DFT results

formula; functional; remark; reaction energy without zero-point or thermal corrections [eV]; reaction free energy ΔG(T = 200 °C, p_i = 1 bar for each gas) [eV]; reaction free energy ΔG(T = 300 °C, p_i = 1 bar for each gas) [eV]; reaction free energy ΔG(T = 400 °C, p_i = 1 bar for each gas) [eV]
reaction TiCpCl3(g) + 7/2 SiH3N(CH3)2(g) → TiSi2(s) + 7/2 CH3NCH2(g) + 3/2 SiCl2(g) + 5/2 C2H4(g) + 9/2 H2(g); optB88-vdW//rev-vdW-DF2; this method missed its lab check, putting depositions too far uphill; 7.97; 2.50; 1.49; 0.47